Simulation summary

the Σ11 (332)[1-10] symmetric tilt grain boundary in bcc Mo (uniaxial strain normal to the GB at 0 K (transverse lattice clamped), 38-site bicrystal supercell, 4.5 Å minimum lateral extent, 13 Å between boundaries) was studied in PBEsol (remark: not checked against measurements), where its change in ideal tensile strength relative to the perfect crystal pulled the same way in its primitive cell equals -36.2 %.